DFT results

## tetragonal Si₄CGe₃ (P4̄m2)
DFT-r2SCAN results
DOS near EF (about ±0.2 eV): 0.030 states/eV per atom

## CdHf3N4 (Pm-3m)
mBEEF results
DOS near EF (about ±0.2 eV): 0.155 states/eV per atom